Simulation summary

* AlNiRh2 (Fm-3m, No. 225), gold atom occupying a nickel lattice site (AuNi), 1/8 substitution: PBEsol+DMFT largest long-lived d-shell local moment in the paramagnetic state 0.597 μB, max. instantaneous d moment 1.185 μB
* (0001) Y2Mg4Ca3 surface (P-3m1, No. 164), 10.2 Å thick layer: HSE06 (remark: doubtful) mean density of states in a window of roughly ±0.2 eV centred on EF 0.879 states/eV per atom
* GaZnAg (P3m1, No. 156): PBEsol ΔEf 0.0 eV/atom
* BiMg2Li2As (P-4m2, No. 115): HSE06 ΔEf -0.7 eV/atom
* Co2MnGe (Fm-3m, No. 225): r²SCAN mean density of states in a window of roughly ±0.4 eV centred on EF 0.374 states/eV per atom, spin polarisation in the vicinity of the Fermi level 58.75 %, maximum local spin moment 3.243 μB [experimental value: ordered moment 3.6 μB (L21, for Mn)]
* D019 Fe3Ga (P63/mmc), Ag substituting for Fe, 16.7% Ag: optB88-vdW mean density of states in a window of roughly ±0.4 eV centred on EF 0.691 states/eV per atom, spin polarisation in the vicinity of the Fermi level -34.99 %, total magnetization of the cell 10.79 μB, maximum local spin moment 2.231 μB
* Ca3Cu2Al7 (C2/m), Pd substituting for Cu, 1 in 6: r²SCAN mean density of states in a window of roughly ±0.4 eV centred on EF 0.370 states/eV per atom
* Au3Ag3Ga (P63/m), (10-10) surface, 13.1 Å film: PBEsol γ_surf 1.1 J/m²
* Zn4STe3 (P1, No. 1), neutral vacancy on the tellurium sublattice (VTe) (site 2 of 3), 32-atom supercell, elemental reference states: PBEsol+D3(BJ) (remark: doubtful: it includes the strain energy of another functional's geometry) formation enthalpy 3.4 eV
* Bi2Sc2K2Se (I4/mmm, No. 139), neutral vacancy on the selenium sublattice (VSe), 35-atom supercell, elemental reference states: LDA (remark: doubtful: it includes the strain energy of another functional's geometry) formation enthalpy 3.8 eV
* C2A (Ca2Al2O5) (Ima2, No. 46), rhodium atom occupying an aluminum lattice site (RhAl) (4-fold site), 1/8 substitution: LDA total magnetization of the cell 2 μB, maximum local spin moment 1.186 μB
* Na2AgSbBr6 (R3), neutral Br vacancy (site 1 of 2), 40-atom cell, from the pure elements: LDA (remark: doubtful: it includes the strain energy of another functional's geometry) formation enthalpy 2.9 eV
* ZrV2O7 (Pa-3): EV93 calculated widest gap in the density of states around EF 2.754 eV, calculated gap between the highest occupied and lowest unoccupied levels 2.754 eV [experimental value: optical gap 2.05 eV (ceramic, 298 K, UV-vis absorption)]
* Ti2SiSb3 (P-4m2, No. 115), cadmium atom occupying an antimony lattice site (CdSb) (9-fold site), 1/12 substitution: HSE06 (remark: doubtful: it includes the strain energy of another functional's geometry) ΔE_sub 1.3 eV
* RhInF6 (C2/m, No. 12), 2D sheet, N = 2 layers: HSE06+D3 average nearest-neighbor distance 1.987 Å, z_max − z_min of the atomic positions 6.861 Å, average layer-to-layer distance 4.327 Å
* GaY4Mg3 (P4/mmm, No. 123), indium atom occupying a magnesium lattice site (InMg) (next to 6 Mg and 8 Y), 1/12 substitution: mBEEF (remark: doubtful: it includes the strain energy of another functional's geometry) ΔE_sub -1.3 eV